r2SCAN+U predicts that Cr3F7 [C2/m] has a largest local moment of 2.92 Bohr magnetons, a spontaneous magnetization of 0.00 T and an energy by which FM order is favored over the best competing order of -56.1 meV per magnetic atom.
r2SCAN+U gives LiMn2O4 (lithium manganese oxide) [R-3m, #166] a largest local moment of 4.11 Bohr magnetons, a spontaneous magnetization of 0.33 T, a magnitude of the spin polarisation P at the Fermi energy of 4 % and an energy by which FM order is favored over the best competing order of -19 meV per magnetic atom.
r2SCAN+rVV10 gives Co2TeSe [P4mm, #99] a largest local moment of 1.56 Bohr magnetons, a spontaneous magnetization of 0.00 T, a magnitude of the spin polarisation P at the Fermi energy of 0.0 % and an energy by which FM order is favored over the best competing order of -26 meV per magnetic atom.
PBE+U gives CoMnO3 (cobalt manganese oxide) [R-3, #148] a largest local moment of 2.79 Bohr magnetons, a spontaneous magnetization of 0.00 T and an energy by which FM order is favored over the best competing order of -23 meV per magnetic atom. Measurements on it find a saturation magnetisation of 0.161 T (ilmenite, 298 K).
r2SCAN predicts that Cr5O8 (chromium oxide) [F-43m, #216] has a largest local moment of 2.26 Bohr magnetons, a spontaneous magnetization of 0.67 T and an energy by which FM order is favored over the best competing order of -25 meV per magnetic atom.
r2SCAN+rVV10 gives MnHfTe3 (manganese hafnium telluride) [R-3, #148] a largest local moment of 4.36 Bohr magnetons, a spontaneous magnetization of 0.00 T and an energy by which FM order is favored over the best competing order of -32 meV per magnetic atom.
r2SCAN predicts that ZnNiS2 (zinc nickel sulfide) [Pc, #7] has a largest local moment of 1.37 Bohr magnetons, a spontaneous magnetization of 0.00 T, a magnitude of the spin polarisation P at the Fermi energy of 0.0 % and an energy by which FM order is favored over the best competing order of -86 meV per magnetic atom.
r2SCAN+U+rVV10 predicts that Cu2CoBr4 (copper cobalt bromide) [I-42m, #121] has a largest local moment of 2.55 Bohr magnetons, a spontaneous magnetization of 0.00 T and an energy by which FM order is favored over the best competing order of -2 meV per magnetic atom.
r2SCAN+rVV10 predicts that KNiBr3 (potassium nickel bromide) [Pnma, #62] has a largest local moment of 1.46 Bohr magnetons, a spontaneous magnetization of 0.00 T and an energy by which FM order is favored over the best competing order of -172 meV per magnetic atom.
r2SCAN predicts that BaCdV2O6 (barium cadmium vanadium oxide) [Fm-3m, #225] has a largest local moment of 0.83 Bohr magnetons, a spontaneous magnetization of 0.20 T, a magnitude of the spin polarisation P at the Fermi energy of 94 % and an energy by which FM order is favored over the best competing order of 18 meV per magnetic atom.
r2SCAN predicts that SrReF6 (strontium rhenium fluoride) [Fm-3m, #225] has a largest local moment of 1.49 Bohr magnetons, a spontaneous magnetization of 0.00 T and an energy by which FM order is favored over the best competing order of -1 meV per magnetic atom.
PBEsol gives Lu5YCr2O12 (lutetium yttrium chromium oxide) [P1, #1] a largest local moment of 2.40 Bohr magnetons, a spontaneous magnetization of 0.00 T and an energy by which FM order is favored over the best competing order of -1 meV per magnetic atom.